Cu3PSe3S(010) surface [Cm, monoclinic], terminated by CuPSeS over CuSe, from the bulk band edges by HSE06 → electron affinity 5.0 eV
zinc-blende CdTe [F-43m], Cl on Te's site next to a vacancy of Te by HSE06 (remark: the host may rearrange around Cl_Te–v_Te(-1)) → metastable (0/-) thermodynamic transition level above the valence band edge 1.26 eV, metastable (0/-) thermodynamic transition level below the conduction band edge 0.25 eV